LiBeAs (space group P4/nmm), (110)-plane biaxial strain: +2.25%, cell clamped out of plane
functional: SevenNet-0 (machine-learned potential)
total energy per atom referenced to zero strain: 3.606 meV atom⁻¹
mean in-plane normal stress in the tension-positive convention: 1.690 GPa

MoGeSi (space group I4mm), +4.5% uniaxial strain along [110], other dimensions held
functional: PET-OMAD-S (machine-learned potential)
total energy per atom referenced to zero strain: 30.48 meV atom⁻¹
stress along the uniaxial loading direction (positive for tension): 14.63 GPa

NiZnSn8 (space group C222), (100)-plane biaxial strain: +1.5%, cell clamped out of plane
functional: PET-MAD-S 1.6 (machine-learned potential)
total energy per atom referenced to zero strain: 3.475 meV atom⁻¹
mean in-plane normal stress in the tension-positive convention: 1.436 GPa

Cs2TeI6 (space group Fm-3m), +3.6% shear strain between [110] and [001]
functional: PET-OMat-S (machine-learned potential)
total energy per atom referenced to zero strain: 1.170 meV atom⁻¹
shear stress: 0.189 GPa

InGaN2 (space group P3m1), +3% biaxial strain parallel to (11-20)
functional: PET-OMAD-S (machine-learned potential)
total energy per atom referenced to zero strain: 20.77 meV atom⁻¹
mean in-plane normal stress in the tension-positive convention: 8.160 GPa

GaAlNP (space group P3m1), uniaxial [11-20] strain of +2.4%
functional: LDA
total energy per atom referenced to zero strain: 3.496 meV atom⁻¹
stress along the uniaxial loading direction (positive for tension): 3.077 GPa

AlWMo2 (space group P2/m), -0.8% biaxial strain in the (100) plane
functional: PET-OMat-S (machine-learned potential)
total energy per atom referenced to zero strain: 2.402 meV atom⁻¹
mean in-plane normal stress in the tension-positive convention: -3.145 GPa

Se3Cl2 (space group P2_1/c), uniaxial ε_[100] = +2.4%, ε_⊥ = 0
functional: PBE+D3(BJ)
total energy per atom referenced to zero strain: 0.868 meV atom⁻¹
stress along the uniaxial loading direction (positive for tension): 0.484 GPa

GeSiO4 (space group P2/c), (001)-plane biaxial strain: +2%, cell clamped out of plane
functional: PET-OMAD-S (machine-learned potential)
total energy per atom referenced to zero strain: 12.20 meV atom⁻¹
mean in-plane normal stress in the tension-positive convention: 10.97 GPa

In3GaN4 (space group P3m1), +1.2% biaxial strain parallel to (10-10)
functional: vdW-DF-cx
total energy per atom referenced to zero strain: 2.901 meV atom⁻¹
mean in-plane normal stress in the tension-positive convention: 2.564 GPa

cubic KSF, uniaxial [111] strain of -1.5%
functional: GGA-PBEsol
total energy per atom referenced to zero strain: 0.263 meV atom⁻¹
stress along the uniaxial loading direction (positive for tension): -0.419 GPa

BaIn2Al2 (space group Imm2), +2.4% biaxial strain parallel to (001)
functional: PET-OMat-S (machine-learned potential)
total energy per atom referenced to zero strain: 5.412 meV atom⁻¹
mean in-plane normal stress in the tension-positive convention: 1.126 GPa